The band of the antisymmetric N-H stretch of NH2 bonded to Si (one mode per cell) at the reacting site after the step NH3(g) → NH2* + H* (at the two atoms of one dimer (bare Si and bare Si)) on clean Si(001)-(2×1) surface (lateral cell size 2.4 nm²) was studied in DFT-PBEsol (remark: the product may have lower forms), where its bond length averaged over the stretching bonds equals 1.020 Å.
The band of the symmetric C-H stretch of CH3 bonded to O (one mode per cell) at the reacting site after the step O-H* + Hf(MeCp)2Me(OMe) → O-Hf(MeCp)2(OMe)* + CH4 on SiO₂(101) (α-cristobalite, 4.9 single silanols/nm²) (lateral cell size 1.6 nm²) was studied in DFT-PBEsol (remark: the product may have lower forms), where its bond length averaged over the stretching bonds equals 1.105 Å.
Within DFT-PBEsol, the band of the symmetric N-H stretch of NH2 bonded to Si (one mode per cell) at the reacting site after the step Mo(CO)6 → Mo(CO)5* + CO on β-Si₃N₄(0001) surface terminated with 6.0 NH₂ and 6.0 NH per nm² (lateral cell size 1.5 nm²) (remark: the product may have lower forms) is found to have a bond length averaged over the stretching bonds of 1.024 Å.